DFT results

Formula	Space group	Functional	Mean formation energy of a set of vacancies [eV]
Pd8InAl2	C2/m, monoclinic	r2SCAN	1.07
Np2Ru3Ge	R-3m, rhombohedral	r2SCAN	1.73